Simulation summary

* YSc<sub>2</sub>GaN<sub>4</sub> [Pmmm, orthorhombic]: r2SCAN (remark: doubtful) mean electron mass 0.29 electron masses
* Sr<sub>2</sub>ZnAsSb [P2<sub>1</sub>/m, monoclinic]: PBEsol bulk modulus 34 GPa
* Co<sub>4</sub>Hf<sub>3</sub>V [Im-3m, cubic]: TPSS density of states within about 0.4 eV of the Fermi level 0.689 states/eV per atom, spin polarisation near the Fermi level 67.36 %, largest spin moment on one atom 1.583 μB
* CdGa<sub>4</sub>P<sub>4</sub>Se [R3m, rhombohedral], ε_[0001] = -1%, uniaxial: PBEsol volume 21.3 Å³ per atom
* Ba<sub>2</sub>AuCu [R3m, rhombohedral]: TM calculated band gap 0.00 eV
* B3 AlP, [110]–[001] shear strain: +3%: PBEsol energy relative to the unstrained cell 3.432 meV/atom, shear stress 1.791 GPa
* VSe<sub>2</sub> [R3m, rhombohedral]: LDA (remark: without LO-TO splitting) top optical phonon 334 cm⁻¹
* PbGeSi [P-1, triclinic]: MACE-MPA-0 (machine-learned potential) highest zone-centre vibration of the computed cell 343.1 cm⁻¹
* Mn<sub>2</sub>FeGa [P4/mmm, tetragonal]: HISS (remark: doubtful: it relaxed to a cell whose proportions differ from the given one's by over 8%) calculated band gap 0.00 eV
* Sr<sub>4</sub>Mn<sub>4</sub>Sn<sub>3</sub>Ge [I4mm, tetragonal]: r2SCAN (remark: not the ground state) calculated band gap 0.00 eV
* Mg<sub>2</sub>Hg<sub>2</sub>Te<sub>3</sub>Se [Fmm2, orthorhombic]: PET-MAD-S 1.6 (machine-learned potential) bulk modulus 40 GPa
* LuBS<sub>3</sub> [C2/m, monoclinic]: TASK hole mass (harmonic mean over directions) 0.770 m_e
* La2Al2Se3S [Cm]: BEEF-vdW bulk modulus 57 GPa
* Ti<sub>3</sub>Ir<sub>2</sub>NiZn<sub>3</sub> [P-62m, hexagonal], lattice fixed to that of Ti<sub>3</sub>Ir<sub>2</sub>NiAl<sub>3</sub>: PBEsol (remark: doubtful: the average over energy may be far from the value at the Fermi level itself, and can even change the other way) density of states within about 0.2 eV of the Fermi level 0.731 states/eV per atom
* HfV2C [Cmmm], on the lattice of HfTi2C: PBEsol+SOC net moment 0.06 μB per atom
* Mn4Pd3Ni [P4/mmm]: MACE-MPA-0 (machine-learned potential) bulk modulus 152 GPa